[ωB97X-D3(BJ)] gaseous Ag(MeCp)⁺, doublet, cation of: (methylcyclopentadienyl)silver: charge on the Ag atom from Hirshfeld population analysis (HPA) = 0.61 e, MeCp Hirshfeld charge = 0.39 e, Hirshfeld ρ_s(Ag) = 0.02, sum of Hirshfeld atomic spin populations over the methylcyclopentadienyl (MeCp) ligand = 0.98